DFT results

At the LDA level, SrCaO2 (R-3m) shows an isotropic shear modulus μ (Hill approximation) of 72.31 GPa, a Young's modulus E in the Hill approximation of 179.2 GPa, a C11 of 204.1 GPa, a C12 of 65.87 GPa and a C13 of 71.31 GPa.

According to rigid-ion Morse (force field), cubic BaTiO3 (Pm-3m) (at 4 GPa, started as Imma) has an isotropic shear modulus μ (Hill approximation) of 95.12 GPa, a Young's modulus E in the Hill approximation of 242.9 GPa, a C11 of 255.5 GPa, a C12 of 144.4 GPa, a C44 of 136.4 GPa and an enthalpy relative to the Pm-3m phase of 0.00 meV/atom. Experimentally, BaTiO3 (P4mm) at ambient pressure has a shear modulus of 37 GPa (298 K). Experimentally, BaTiO3 (cubic, Pm-3m) at ambient pressure has a Young's modulus of 120 GPa (ceramic, above Tc), a C11 of 214 GPa, a C12 of 140 GPa and a C44 of 108 GPa (single crystal, paraelectric phase).

At the rigid-ion Morse (force field) level, MnGeO3 (R3c) (remark: not the ground state; doubtful) shows an isotropic shear modulus μ (Hill approximation) of 114.8 GPa, a Young's modulus E in the Hill approximation of 291.5 GPa, a C11 of 384.1 GPa, a C12 of 162.1 GPa, a C13 of 109.4 GPa and a C33 of 374.4 GPa.

According to SevenNet-l3i5 (machine-learned potential), CdCu2O3 (P3m1) has an isotropic shear modulus μ (Hill approximation) of 11.42 GPa, a Young's modulus E in the Hill approximation of 33.12 GPa, a C11 of 145.8 GPa, a C12 of 115.0 GPa, a C13 of 84.47 GPa and a C33 of 141.3 GPa.

At the PET-OMat-S (machine-learned potential) level, In2PAs (P-4m2) shows an isotropic shear modulus μ (Hill approximation) of 28.59 GPa, a Young's modulus E in the Hill approximation of 72.63 GPa, a C11 of 97.45 GPa, a C12 of 21.06 GPa, a C13 of 39.93 GPa and a C33 of 77.42 GPa.

At the PET-OMAD-S (machine-learned potential) level, ZrTiVN3 (P-3m1) (ordering with P-3m1 symmetry, 33% of pairs unlike) shows an isotropic shear modulus μ (Hill approximation) of 129.6 GPa, a Young's modulus E in the Hill approximation of 333.8 GPa, a maximum phonon frequency at Γ (simulation cell) of 608.2 cm-1, a total-energy difference E − E(ordered P3m1) of 1.887 meV/atom, a Poisson's ratio (Voigt–Reuss–Hill average) of 0.288 and a vL (polycrystal) of 8.154 km s⁻¹.

At the PET-OMat-S (machine-learned potential) level, titanium nitride shows an isotropic shear modulus μ (Hill approximation) of 153.3 GPa, a Young's modulus E in the Hill approximation of 388.6 GPa, a C11 of 531.1 GPa, a C12 of 151.8 GPa and a C44 of 133.0 GPa. In the lab, it shows a shear modulus of 192 GPa (cubic), a Young's modulus of 340 GPa, a C11 of 625 GPa (cubic), a C12 of 165 GPa (cubic) and a C44 of 163 GPa (cubic).

At the PET-OMat-S (machine-learned potential) level, RbTlBr4 (P21/c) shows an isotropic shear modulus μ (Hill approximation) of 5.11 GPa, a Young's modulus E in the Hill approximation of 13.38 GPa, a Poisson's ratio (Voigt–Reuss–Hill average) of 0.310, a vL (polycrystal) of 2.086 km s⁻¹, a shear sound speed (polycrystalline) of 1.095 km s⁻¹ and a Debye characteristic temperature from elastic data of 107.0 K.

According to PBE, Al2NP (P3m1) has an isotropic shear modulus μ (Hill approximation) of 54.21 GPa, a Young's modulus E in the Hill approximation of 139.0 GPa, a C11 of 171.6 GPa, a C12 of 74.77 GPa, a C13 of 57.12 GPa and a C33 of 238.8 GPa.

According to MACE-MPA-0 (machine-learned potential), CuSc2Al3O8 (P1) (remark: doubtful) has an isotropic shear modulus μ (Hill approximation) of 74.15 GPa, a Young's modulus E in the Hill approximation of 193.7 GPa, a Poisson's ratio (Voigt–Reuss–Hill average) of 0.306, a vL (polycrystal) of 8.214 km s⁻¹, a shear sound speed (polycrystalline) of 4.343 km s⁻¹ and a Debye characteristic temperature from elastic data of 651.2 K.

According to PBEsol, In3P2Sb (P3m1) has an isotropic shear modulus μ (Hill approximation) of 25.52 GPa, a Young's modulus E in the Hill approximation of 66.39 GPa, a C11 of 93.28 GPa, a C12 of 38.74 GPa, a C13 of 32.50 GPa and a C33 of 105.1 GPa.

At the PBEsol level, SrZrO2Se (P4/mmm) shows an isotropic shear modulus μ (Hill approximation) of 61.89 GPa, a Young's modulus E in the Hill approximation of 156.1 GPa, a C11 of 285.9 GPa, a C12 of 98.53 GPa and a C13 of 27.21 GPa.